First-principles data

CdZn₂Se₃ in P3m1, trigonal, at 3 gigapascals / r2SCAN meta-GGA (remark: without LO-TO splitting) / top optical phonon: 243 cm-1
Ga3PAs2 in P3m1, +1.5% uniaxial strain along [0001] / HSE06 hybrid DFT / theoretical smallest direct gap: 1.595 eV